{"compound": "tetragonal Al2CdZr", "space_group": "P4/mmm, #123", "method": "r²SCAN", "ρ [g/cm^3]": 5.829, "average nearest-neighbor distance ⟨d_NN⟩ [Å]": 2.944, "a-axis length [Å]": 4.238, "lattice parameter c [Å]": 4.087, "mean Cd-site bond distance (CN = 12) [Å]": 2.961}
{"compound": "ZnCdSn4O6", "space_group": "Pm", "method": "r²SCAN", "ρ [g/cm^3]": 5.735, "average nearest-neighbor distance ⟨d_NN⟩ [Å]": 2.090, "a-axis length [Å]": 5.755, "b [Å]": 4.063, "lattice parameter c [Å]": 9.275, "β angle of the conventional unit cell [deg]": 91.83}
{"compound": "Ir8Ge", "space_group": "I4/mmm", "method": "r²SCAN", "ρ [g/cm^3]": 20.67, "average nearest-neighbor distance ⟨d_NN⟩ [Å]": 2.684, "a-axis length [Å]": 8.156, "lattice parameter c [Å]": 3.889, "mean Ir-site bond distance (CN = 12) [Å]": 2.728}
{"compound": "monoclinic CsHSb2MoO9", "space_group": "P21/c, #14", "method": "r²SCAN", "ρ [g/cm^3]": 4.502, "average nearest-neighbor distance ⟨d_NN⟩ [Å]": 1.814, "a-axis length [Å]": 6.343, "b [Å]": 15.41, "lattice parameter c [Å]": 9.335, "β angle of the conventional unit cell [deg]": 93.10}
{"compound": "cubic Ta (tantalum)", "space_group": "Fm-3m, #225", "method": "PBEsol", "ρ [g/cm^3]": 16.50, "average nearest-neighbor distance ⟨d_NN⟩ [Å]": 2.953, "a-axis length [Å]": 4.176, "mean Ta-site bond distance (CN = 12) [Å]": 2.953, "observed": "Ta (Im-3m): density = 16600 kg/m³ (at STP)"}
{"compound": "tetragonal Sn2ZrFe2", "space_group": "I4/mmm, #139", "method": "PBEsol", "ρ [g/cm^3]": 8.070, "average nearest-neighbor distance ⟨d_NN⟩ [Å]": 2.658, "a-axis length [Å]": 3.844, "lattice parameter c [Å]": 12.26, "mean Sn-site bond distance (CN = 5) [Å]": 2.598}
{"compound": "orthorhombic ScLiTe2", "space_group": "Pnnm, #58", "method": "r²SCAN", "ρ [g/cm^3]": 4.963, "average nearest-neighbor distance ⟨d_NN⟩ [Å]": 2.917}
{"compound": "monoclinic Ag6AsPS8", "space_group": "Pm, #6", "method": "r²SCAN", "ρ [g/cm^3]": 4.771, "average nearest-neighbor distance ⟨d_NN⟩ [Å]": 2.273, "a-axis length [Å]": 6.573, "b [Å]": 7.718, "lattice parameter c [Å]": 6.926, "β angle of the conventional unit cell [deg]": 90.05}
{"compound": "CsBr3", "space_group": "R-3m", "method": "HSE06", "ρ [g/cm^3]": 2.579, "average nearest-neighbor distance ⟨d_NN⟩ [Å]": 2.828, "a-axis length [Å]": 5.999, "lattice parameter c [Å]": 23.10, "mean Cs-site bond distance (CN = 6) [Å]": 3.704}
{"compound": "trigonal Ca3Sc3Si2TaO14", "space_group": "P321, #150", "method": "HSE06", "ρ [g/cm^3]": 3.947, "average nearest-neighbor distance ⟨d_NN⟩ [Å]": 1.880, "a-axis length [Å]": 8.189, "lattice parameter c [Å]": 5.189, "mean Sc-site bond distance (CN = 4) [Å]": 2.016}
{"compound": "monoclinic ZrBaS4", "space_group": "C2/c, #15", "method": "HSE06", "ρ [g/cm^3]": 3.272, "average nearest-neighbor distance ⟨d_NN⟩ [Å]": 2.393, "a-axis length [Å]": 7.110, "b [Å]": 17.88, "lattice parameter c [Å]": 5.719, "β angle of the conventional unit cell [deg]": 94.85}
{"compound": "trigonal B2Al4N5As", "space_group": "P3m1, #156", "method": "r²SCAN", "ρ [g/cm^3]": 3.522, "average nearest-neighbor distance ⟨d_NN⟩ [Å]": 1.783, "a-axis length [Å]": 2.892, "lattice parameter c [Å]": 17.86, "B-site bond distance averaged over the first neighbor shell [Å]": 1.714}
{"compound": "monoclinic Sn2CdMgCs4", "space_group": "C2/m, #12", "method": "r²SCAN", "ρ [g/cm^3]": 3.978, "average nearest-neighbor distance ⟨d_NN⟩ [Å]": 3.427, "a-axis length [Å]": 9.026, "b [Å]": 12.14, "lattice parameter c [Å]": 6.904, "β angle of the conventional unit cell [deg]": 90.05}
{"compound": "orthorhombic SnGe5Pb2", "space_group": "Pmm2, #25", "method": "r²SCAN", "ρ [g/cm^3]": 6.490, "average nearest-neighbor distance ⟨d_NN⟩ [Å]": 2.576, "a-axis length [Å]": 4.262, "b [Å]": 8.677, "lattice parameter c [Å]": 6.200, "mean Pb-site bond distance (CN = 4) [Å]": 2.767}
{"compound": "tetragonal Pd9Co2Mn", "space_group": "P4/mmm, #123", "method": "PBEsol", "ρ [g/cm^3]": 11.23, "average nearest-neighbor distance ⟨d_NN⟩ [Å]": 2.688, "a-axis length [Å]": 3.815, "lattice parameter c [Å]": 11.48, "mean Pd-site bond distance (CN = 12) [Å]": 2.701}
{"compound": "monoclinic RuSr3O6", "space_group": "C2/m, #12", "method": "r²SCAN", "ρ [g/cm^3]": 5.193, "average nearest-neighbor distance ⟨d_NN⟩ [Å]": 2.090, "a-axis length [Å]": 10.01, "b [Å]": 5.875, "lattice parameter c [Å]": 5.998, "β angle of the conventional unit cell [deg]": 123.5}